Compound & Case & Theory & Bader charge of Ni (ground state) [e] & Bader charge of Ni (with the core hole, counting its charge) [e] \\
\hline
bare NiAl(110) & surface Ni atom (bonded to 6 Al and 4 Ni, and to P of the adsorbate; level with the adsorbate-free surface's top heavy atom) beside intact adsorbed PH3, coverage 1.08 per nm² & r2SCAN on r2SCAN+rVV10 geometries & -1.36 & -0.61 \\